First-principles data

PET-OMat-S (machine-learned potential) gives a Vac_{N}⁰ center (site 8 of 8) in trigonal Sc4InGa3N8 (space group P3m1, No. 156) (48-atom cell, from the pure elements) an energy of formation of 2.71 eV.